{"compound": "dinickel silicide", "space_group": "Pnma", "system": "randomly distributed substitutional Cl on Si sites, c = 6.2/100 per lattice site, or 19% relative to Si sites only", "method": "r2SCAN on PBEsol geometries", "remark": "many defects may have changed form on relaxing", "approx. Si share of PDOS(EF) [%]": 5, "approx. Ni share of PDOS(EF) [%]": 92, "approx. Cl share of PDOS(EF) [%]": 3}
{"compound": "carbon", "space_group": "Fd-3m", "system": "Fe substitutional, most stable geometry for each charge state", "method": "HSE06", "ε(-/0) − Ev [eV]": 3.99, "pressure coefficient of ε(0/-1) − EV [meV/GPa]": 5, "∂(E_CBM − ε(0/-1))/∂P [meV/GPa]": 0}
{"compound": "post-reaction complex of the ligand exchange Al(CH3)2Cl + BBr3 → Al(CH3)BrCl + BBr2CH3 in the gas phase", "system": "total electron spin 0", "method": "ωB97X-D3(BJ)", "d(B–C) for the bond formed by the reaction [angstrom]": 1.57, "B-C MBO (bond formed on reaction)": 1.31}
{"compound": "the transition state of the gas-phase protolysis Rh(MeCp)(chd) + HBr → Rh(chd)Br + MeCpH", "system": "singlet path; MeCpH: 1-methylcyclopentadiene, chd: 1,3-cyclohexadiene", "method": "ωB97X-D3(BJ)", "imaginary frequency ν‡ (absolute value) [1/cm]": 300, "sum of Hirshfeld charges on the atoms of the first reactant [e]": 0.47}
{"compound": "amorphous oxide with a metal composition of In:Ga:Zn = 3:1:1", "system": "Ga atom (bonded to 4 O; to 5 O without the defect; 3.26 Å from the defect) at interstitial H (charge +1; as a hydroxyl; nearest metals Zn at 2.3 Å, Zn at 2.5 Å, In at 2.6 Å, In at 2.8 Å and In at 2.8 Å)", "method": "r2SCAN", "remark": "such values missed their lab check; a learned potential made the glass; includes a lasting rearrangement of the glass", "C_Q (e²qQ/h) of ⁷¹Ga [MHz]": -13.3, "asymmetry ηQ of the quadrupole coupling tensor": 0.41}
{"compound": "alpha-alumina", "system": "Ga-C pair (Ga_Al–C_O), charge -1, spin 1/2, about C1 symmetry, nucleus: O with 3 Al at 1.85 to 1.93 Å and 1 Ga at 1.94 Å, 3.01 Å from the atom with the most spin", "method": "r2SCAN on HSE06 geometries", "¹⁷O nuclear quadrupole coupling e²Qq/h [MHz]": 2.22, "site spin magnetisation (Voronoi-cell integration) [electrons]": 0.015}
{"compound": "pristine β-Si3N4(0001)", "system": "band of the N-C stretch of CH3 bonded to N (mixed with the C-C stretch of CH3 bonded to C; the lower in wavenumber of 2 such; one mode per cell) at the reacting site after the step Hf(NEtMe)4 → Hf(NEtMe)3* + NEtMe*, cell covering 1.5 square nanometres", "method": "rev-vdW-DF2", "remark": "the product may have lower forms", "bond length averaged over the stretching bonds [angstrom]": 1.500}
{"compound": "cobalt disilicide", "space_group": "Fm-3m", "system": "(111) cleavage through a layer of substitutional Mn on Co sites, fluorite prototype, 2.05 Mn/nm² or 1 per 4 primitive cells in the plane, uncharged cell, cleavage between planes with d = 1.53 Å, Si outermost on both fracture surfaces, Mn on the surface once the cleaved slab is relaxed", "method": "r2SCAN", "net Bader charge of manganese [e]": 0.14, "shortest Mn-Si interatomic distance [angstrom]": 2.373, "vertical position of Mn with respect to the outermost host atom (positive outward) [angstrom]": -0.34, "μ(Mn) [μ_B]": 2.79}